Calculated properties

According to PET-MAD-S 1.6 (machine-learned potential), MgZnO2 (#123) (-3% [110] uniaxial strain) has a volume of 9 Å³/atom.
At the DFT-LDA level, NaAgTiF6 (#149) shows a volume of 14 Å³/atom.
At the GGA-PBEsol level, Mg4ZnCdSe6 (#1) shows a bulk modulus of 50 GPa.
According to OFR2, ScGaAlN3 (#156) (-0.5% [1-100] uniaxial strain) has a calculated band gap of 1.5 eV.